Computed values

| Crystal | Symmetry | System | Theory | Work function φ [eV] |
|---|---|---|---|---|
| BaZn | Pm-3m | (211) surface plane | DFT (r2SCAN) | 2.3 |